Nb3S4 in P-3m1, Sb substituting for Nb (site 1 of 2), 1 in 12 by BEEF-vdW → ΔE_sub 4.16 eV